DFT results

PBEsol on r2SCAN geometries predicts that migration of the Na interstitial in tetragonal CNTi2 (No. 141) (atomically ordered alloy) (remark: not checked against measurements) has an activation energy for migration in three dimensions of 0.65 eV and a highest saddle-point energy along the Na diffusion path relative to bulk Na of 10.64 eV.